First-principles data

With PBEsol, we obtain for theta-Al2O3 ((001) plane strained biaxially by -1%) a calculated smallest direct gap of 4.982 eV. In the lab, unstrained Al2O3 (α (corundum), R-3c) shows a band gap of 9.0 eV (approximate value). Calculations on Mn3Ni2 (Immm) with AM05 yield a density of states within about 0.2 eV of the Fermi level of 1.589 states/eV per atom and a largest spin moment on one atom of 0.002 μB. Calculations on ScZrW4 (F-43m) ((111) plane strained biaxially by -0.75%) with HSE06 yield a volume of 18.1 Å³/atom. With PBEsol, we obtain for Ca2Mn4N2AsP (Amm2) (remark: not the ground state) an energy of mixing from CaMn2NP and CaMn2NAs in the Cmcm structure of -0.416 meV/atom, a Poisson's ratio (Hill average) of 0.289, a longitudinal speed of sound in a polycrystal of 6.895 km/s, a transverse speed of sound in a polycrystal of 3.759 km/s and an elastic Debye temperature of 533.1 K. Calculations on Hf2Ti3NbN6 (P-6m2) with r2SCAN yield a phonon-limited resistivity at 300 K of 54.1 μΩ cm. With PBEsol, we obtain for FrCsBr2Cl2 (P-1) a bulk modulus of 9 GPa. Calculations on YGaAl2N4 (Pmm2) with r2SCAN+D3(BJ)-ATM yield a static permittivity of 10.4. Calculations on Sr2CdSe3 (Immm) with r2SCAN+D3(BJ) yield a volume of 27.7 Å³/atom. With r2SCAN+D3(BJ), we obtain for Zn3Sb6Se2S (Cm) a mean distance from Se to its 3 nearest neighbours of 2.438 Å and a mean distance from S to its 3 nearest neighbours of 2.306 Å. Calculations on InAl3Bi4 (P3m1) with r2SCAN (remark: without LO-TO splitting) yield a top optical phonon of 294 cm-1. With r2SCAN, we obtain for SnGe4 (R3m) (at 1.5 GPa) a lowest optical phonon at the zone centre (negative if imaginary) of 38.86 cm⁻¹. With HSE03, we obtain for Cu2HfP2 (P-3m1) a calculated band gap of 0.00 eV. With r2SCAN, we obtain for Ba2Br5 (Ibam) (-2.25% biaxial strain in the (001) plane) a lattice constant a of 8.468 Å, a lattice constant b of 16.64 Å, a lattice constant c of 6.361 Å, a density of 4.996 g/cm³, a mean distance to the nearest neighbour of 3.214 Å and a shortest distance from Br to its first shell of neighbours of 3.180 Å. With PET-OMAD-S (machine-learned potential), we obtain for RbBeP (P-6m2) a lowest optical phonon at the zone centre (negative if imaginary) of 108.3 cm⁻¹, a mean lattice thermal conductivity at 300 K of 12.04 W/(m K), a lattice thermal conductivity across the c axis at 300 K of 16.06 W/(m K), a lattice thermal conductivity along the c axis at 300 K of 4.008 W/(m K) and a mean lattice thermal conductivity at 300 K with a single isotope of each element of 12.06 W/(m K). Calculations on Cd5Se3Te2 (Imm2) (-1.6% biaxial strain in the (010) plane) with PET-OMAD-S+D3(BJ) (machine-learned potential) yield a lowest optical phonon at the zone centre (negative if imaginary) of 26.18 cm⁻¹. With rVV10, we obtain for CaZnSi (I41md) a density of states within about 0.2 eV of the Fermi level of 0.462 states/eV per atom. Calculations on K2Pt3Se4 (Fmmm) with rev-vdW-DF2 yield a calculated band gap of 0.63 eV. Calculations on La2Au2S5O (P1) with HSE06 yield a calculated band gap of 1.63 eV. With PET-OMAD-S (machine-learned potential), we obtain for InGaAsSb (Cc) a lowest optical phonon at the zone centre (negative if imaginary) of 46.26 cm⁻¹. Calculations on Al2B3P4Sb (R3m) with PBEsol0+SOC yield a calculated band gap of 1.53 eV. Calculations on KNa2LaI6 (R3) ((0001) plane strained biaxially by +1.5%) with r2SCAN+D3(BJ) yield a static permittivity of 6.4. With HSE06, we obtain for In3As2S (P-3m1) a volume of 22.5 Å³/atom. With MACE-MPA-0 (machine-learned potential), we obtain for MgLiCuSnS4 (I-4) a transverse speed of sound in a polycrystal of 2.479 km/s and an elastic Debye temperature of 296.0 K. With r2SCAN, we obtain for ferroelectric LiNbO3 (R3c) ((0001) plane strained biaxially by +2%) a static permittivity of 38.0. As measured, unstrained LiNbO3 (R3c) has a static permittivity of 28 (single crystal, 298 K, component along modulating field).